Computed values

PW91 predicts that B1 LaSe (remark: without LO-TO splitting) has a highest phonon wavenumber at q = 0 (without LO–TO splitting) of 176 1/cm.
GGA-PBEsol gives δ-AuSn (remark: without LO-TO splitting) a highest phonon wavenumber at q = 0 (without LO–TO splitting) of 162 1/cm.
GFN1-xTB (tight binding) gives SnSi5C6 (P3m1, trigonal) (remark: without LO-TO splitting) a highest phonon wavenumber at q = 0 (without LO–TO splitting) of 881 1/cm.
MACE-MPA-0 (machine-learned potential) predicts that GeAl2HfO6 (P4/mmm, tetragonal) (remark: without LO-TO splitting) has a highest phonon wavenumber at q = 0 (without LO–TO splitting) of 849 1/cm.
SevenNet-l3i5 (machine-learned potential) gives Co3Pd2Ge2Si3 (Cmmm, orthorhombic) (remark: without LO-TO splitting) a highest phonon wavenumber at q = 0 (without LO–TO splitting) of 464 1/cm.
non-SCC DFTB (tight binding) gives Si5C3 (P-43m, cubic) (+3% (001) biaxial strain, out-of-plane dimension fixed) (remark: without LO-TO splitting) a highest phonon wavenumber at q = 0 (without LO–TO splitting) of 723 1/cm.
MACE-MPA-0 (machine-learned potential) predicts that NaScZr2O6 (Fm-3m) (remark: without LO-TO splitting) has a highest phonon wavenumber at q = 0 (without LO–TO splitting) of 872 1/cm.
GGA-PBEsol predicts that VBGe2 (P3m1, trigonal) (remark: without LO-TO splitting) has a highest phonon wavenumber at q = 0 (without LO–TO splitting) of 483 1/cm.